- Co8Ge [I4/mmm], (100) surface: r2SCAN meta-GGA E_surf 2.24 J m-2
- YGa2 [P6/mmm, No. 191], (10-11)-oriented surface: r2SCAN meta-GGA E_surf 1.12 J m-2